| compound | case | functional | remark | out-of-plane strain at the film center relative to bulk with the same in-plane lattice parameters [%] | bulk-averaged out-of-plane polar cation–anion offset Δz_bulk [Å] |
|---|---|---|---|---|---|
| a shorted capacitor of tetragonal (P4mm) BaTiO3 (001) between SrO-ended SrMoO3(001) electrodes | 17 cation planes thick, ending in TiO2, cubic perovskite SrMoO3 strained to fit the film, abrupt single-domain model | r²SCAN+rVV10 | not checked against measurements | -0.7 | 0.14 |
| capacitor at V = 0 (film: wurtzite ZnO (0001), both electrodes: RuO2 (101) with O termination) | 8 cation planes thick, rutile RuO2 strained to fit the film, abrupt single-domain model | r²SCAN+rVV10 | not checked against measurements | -0.5 | 0.63 |